Within PBEsol ΔSCF on r²SCAN+rVV10 geometries, an N atom (bonded to 2 C, and to Hf of the surface) of intact adsorbed pyridine on hydroxylated (-111) surface of monoclinic HfO2 (2.3 terminal OH/nm², 2.3 bridging OH/nm², 2.3 H2O/nm²) (adsorbed at an areal density of 0.76/nm²) (remark: its lab check passed, but had no case like this) is found to have a core-level N 1s binding energy (from the vacuum level of the adsorbate-free surface, calibrated to one measured line) of 404.96 eV.
Within r²SCAN ΔSCF on r²SCAN+rVV10 geometries, an N atom (bonded to C and W, and to Si of the surface) of intact adsorbed W(NtBu)2(NMe2)2 on bare β-Si3N4(0001) (coverage 0.67 per nm²) (remark: its lab check passed, but had no case like this; the surface is metastable, as it has a lower form; partly dissociated, with a bond stretched by over 18%; less sure, as electrons probably drifted into a level that the hole pulls down) is found to have a core-level N 1s binding energy (from the vacuum level of the adsorbate-free surface, calibrated to one measured line) of 402.76 eV, a core-level N 1s binding-energy shift (relative to the substrate's own line) of 0.13 eV and a final-state (screening) part of the N 1s shift (relative to the substrate's own line) of -0.68 eV.
Within r²SCAN ΔSCF on r²SCAN+rVV10 geometries, an N atom (in C6H18N3Sn; bonded to 2 C and Sn; one of 3 alike) of the adsorbed product of the step N-H* + Sn(NMe2)4 → N-Sn(NMe2)3* + HNMe2 on α-cristobalite SiO2(101) with 4.9 NH2 per nm² (coverage 0.61 per nm²) (remark: its lab check passed, but had no case like this; one of several forms of this termination; the surface is metastable, as it has a lower form; the product may have lower forms) is found to have a core-level N 1s binding energy (from the vacuum level of the adsorbate-free surface, calibrated to one measured line) of 402.51 eV.
An N atom (bonded to 2 C and Sn, and to Zr of the surface; one of 2 alike) of intact adsorbed Sn(NMe2)4 on (-111)-oriented monoclinic ZrO2 after surface hydroxylation (4.5 × 10¹⁴ OH/cm² in bridging sites) (adsorbed at an areal density of 0.75/nm²) was studied in PBEsol ΔSCF on r²SCAN+rVV10 geometries (remark: its lab check passed, but had no case like this; a bond of the surface opens), where its core-level N 1s binding energy (from the vacuum level of the adsorbate-free surface, calibrated to one measured line) equals 403.05 eV.
Within PBEsol ΔSCF on r²SCAN+rVV10 geometries, an N atom (bonded to 2 C and Si, and to Ta of the surface; one of 2 alike) of intact adsorbed SiH2(NEt2)2 on structurally distorted (100)-oriented cubic TaN with a bare surface (adsorbed at an areal density of 0.65/nm²) (remark: its lab check passed, but had no case like this; the thin slab distorts; the surface is metastable, as it has a lower form; the slab is probably too thin, so it may be 0.4 eV off; the hole is probably overscreened in this small cell) is found to have a core-level N 1s binding energy (from the Fermi level, calibrated to one measured line) of 399.93 eV and a core-level N 1s binding-energy shift (relative to the substrate's own line) of 1.29 eV.
Within HSE06 ΔSCF on r²SCAN+rVV10 geometries, a surface N atom (bonded to 3 Al, and to Si of the adsorbate; 0.1 Å above the adsorbate-free surface's top heavy atom; one of 2 alike) beside reacted trisilylamine (split into H7NSi3 (on N) and 2 × H (on Al)) on bare AlN(10-10) (coverage 1.08 per nm²) (remark: its lab check passed, but had no case like this; other products may be lower) is found to have a core-level N 1s binding energy (from the vacuum level of the adsorbate-free surface, calibrated to one measured line) of 402.19 eV and a core-level N 1s binding-energy shift (relative to the substrate's own line) of 1.07 eV.
An N atom (bonded to 2 C, and to Ta of the surface) of intact adsorbed pyridine on amorphous Ta2O5 bearing 4.7 OH groups per square nanometer (adsorbed at an areal density of 0.79/nm²) was studied in PBEsol ΔSCF on r²SCAN+rVV10 geometries (remark: its lab check passed, but had no case like this; one small patch, and a learned potential made the glass; the surface is metastable, as it has a lower form), where its core-level N 1s binding energy (from the vacuum level of the adsorbate-free surface, calibrated to one measured line) equals 404.44 eV.
Within r²SCAN ΔSCF on r²SCAN+rVV10 geometries, an N atom (in NO2; bonded to 2 O) of reacted HNO3 (split into NO2 (on Cu) and OH (on Cu)) on adsorbate-free Cu(111) (adsorbed at an areal density of 1.14/nm²) (remark: other products may be lower) is found to have a core-level N 1s binding energy (from the Fermi level, calibrated to one measured line) of 400.59 eV.
An N atom (bonded to 2 C and Si, and to Mo of the surface) of intact adsorbed SiH3(NMe2) on adsorbate-free Mo(110) (adsorbed at an areal density of 0.89/nm²) was studied in r²SCAN ΔSCF on r²SCAN+rVV10 geometries (remark: its lab check passed, but had no case like this; at best metastable, as a reacted form is lower), where its core-level N 1s binding energy (from the Fermi level, calibrated to one measured line) equals 398.85 eV.
An N atom (in C6H18N3Zr; bonded to 2 C and Zr) of the adsorbed product of the step Zr(NMe2)4 → Zr(NMe2)3* + NMe2* on bare TiN(100) (coverage 0.86 per nm²) was studied in RPBE ΔSCF on r²SCAN+rVV10 geometries (remark: its lab check passed, but had no case like this; the program warned about the relaxation's electronic state; the product may have lower forms; the hole is probably overscreened in this small cell), where its core-level N 1s binding energy (from the Fermi level, calibrated to one measured line) equals 398.92 eV and its core-level N 1s binding-energy shift (relative to the substrate's own line) equals 1.70 eV.
Within PBEsol ΔSCF on r²SCAN+rVV10 geometries, an N atom (in C12H29N3Ta; bonded to C and Ta, and to Si of the surface) of reacted Ta(NtBu)(NEt2)3 (split into C12H29N3Ta (on Si) and C4H10N (on Si)) on bare Si(100), with buckled dimers (p(2×2)) (coverage 0.42 per nm²) (remark: its lab check passed, but had no case like this; other products may be lower) is found to have a core-level N 1s binding energy (from the vacuum level of the adsorbate-free surface, calibrated to one measured line) of 403.11 eV.
An N atom (in C11H25HfN3; bonded to H, 2 C and Hf) of reacted HfCp(NMe2)3 (turned into C11H25HfN3 (with H2 from the slab, on O)) on hydroxylated (010) surface of β-Ga2O3 with OH densities of 5.8 nm⁻² (terminal) and 5.8 nm⁻² (bridging) (adsorbed at an areal density of 0.73/nm²) was studied in PBEsol ΔSCF on r²SCAN+rVV10 geometries (remark: its lab check passed, but had no case like this; other products may be lower), where its core-level N 1s binding energy (from the vacuum level of the adsorbate-free surface, calibrated to one measured line) equals 405.64 eV.
An N atom (in C12H31MoN4, which has no bond to the surface; bonded to H, 2 C and Mo) of reacted Mo(NtBu)2(NMe2)2 (turned into C12H31MoN4 (with H from the slab, with no bond to the surface)) on Ru(0001) slab with H adatoms in threefold fcc sites at full monolayer coverage (adsorbed at an areal density of 0.63/nm²) was studied in PBEsol ΔSCF on r²SCAN+rVV10 geometries (remark: its lab check passed, but had no case like this; other products may be lower; a charge-transfer final state, so the main line may lie higher), where its core-level N 1s binding energy (from the Fermi level, calibrated to one measured line) equals 400.74 eV.
An N atom (in H6NSi3; bonded to 3 Si, and to Pd of the surface) of reacted trisilylamine (split into H6NSi3 (on Pd) and 3 × H (on Pd)) on bare Pd(111) (coverage 0.95 per nm²) was studied in PBEsol ΔSCF on r²SCAN+rVV10 geometries (remark: its lab check passed, but had no case like this; other products may be lower), where its core-level N 1s binding energy (from the Fermi level, calibrated to one measured line) equals 397.23 eV.
An N atom (bonded to 2 C and Zr, and to Ge of the surface; one of 2 alike) of intact adsorbed ZrCp(NMe2)3 on bare Ge(100), with buckled dimers (p(2×2)) (coverage 0.78 per nm²) was studied in HSE06 ΔSCF on r²SCAN+rVV10 geometries (remark: its lab check passed, but had no case like this), where its core-level N 1s binding energy (from the vacuum level of the adsorbate-free surface, calibrated to one measured line) equals 404.18 eV.
Within r²SCAN ΔSCF on r²SCAN+rVV10 geometries, an N atom (bonded to 3 H, and to Ti of the surface) of intact adsorbed NH3 on bare anatase TiO2(101) (coverage 0.86 per nm²) is found to have a core-level N 1s binding energy (from the vacuum level of the adsorbate-free surface, calibrated to one measured line) of 405.88 eV.
An N atom (bonded to H, C and Si, and to Mg of the surface; one of 2 alike) of intact adsorbed SiH2(NHtBu)2 on pristine MgO (100) facet (adsorbed at an areal density of 0.71/nm²) was studied in r²SCAN ΔSCF on r²SCAN+rVV10 geometries (remark: its lab check passed, but had no case like this), where its core-level N 1s binding energy (from the vacuum level of the adsorbate-free surface, calibrated to one measured line) equals 402.63 eV.
Within r²SCAN ΔSCF, an N atom (bonded to 6 Ti at 2.15 to 2.17 Å; 3.0 Å from the defect's centre; 3.5 Å into the electrode from the electrode's outer plane that the polarization points away from) at O on N's site (3.5 Å into the electrode from the electrode's outer plane that the polarization points towards) in a stack of orthorhombic Hf0.5Zr0.5O2 between TiN(111) electrodes with 5.6 more O per nm² (remark: atoms' shifts narrowly missed their lab check; one small model of the interface; the oxide has a head-to-head domain wall) is found to have a core-level N 1s binding energy (from the Fermi level, calibrated to one measured line) of 396.99 eV and a core-level N 1s binding-energy shift (relative to the mean line inside the electrode without the defect) of 0.01 eV.
An N atom (bonded to 2 C and W, and to Ti of the surface) of intact adsorbed W(NtBu)2(NMe2)2 on pristine (001) facet of C54-type TiSi2 (adsorbed at an areal density of 0.64/nm²) was studied in RPBE ΔSCF on r²SCAN+rVV10 geometries (remark: its lab check passed, but had no case like this; the thin slab distorts; the surface is metastable, as it has a lower form; partly dissociated, with a bond stretched by over 18%; a bond of the surface opens), where its core-level N 1s binding energy (from the Fermi level, calibrated to one measured line) equals 397.98 eV.
Within PBEsol ΔSCF on r²SCAN+rVV10 geometries, a surface N atom (bonded to H and 3 Si; donating an H bond to O; 2.1 Å below the adsorbate-free surface's top heavy atom) beside intact adsorbed AlCl3 on amorphous Si2N2O with 1.7 NH2, 3.4 OH and 3.4 NH per nm² (coverage 0.85 per nm²) (remark: its lab check passed, but had no case like this; one small patch, and a learned potential made the glass; the surface is metastable, as it has a lower form; a bond of the surface opens) is found to have a core-level N 1s binding energy (from the vacuum level of the adsorbate-free surface, calibrated to one measured line) of 403.92 eV and a core-level N 1s binding-energy shift (relative to the substrate's own line) of 1.63 eV.
An N atom (bonded to 2 C and Ti, and to W of the surface; one of 3 alike) of intact adsorbed Ti(NMe2)4 on adsorbate-free W(110) (adsorbed at an areal density of 0.88/nm²) was studied in r²SCAN ΔSCF on r²SCAN+rVV10 geometries (remark: its lab check passed, but had no case like this; at best metastable, as a reacted form is lower), where its core-level N 1s binding energy (from the Fermi level, calibrated to one measured line) equals 398.64 eV.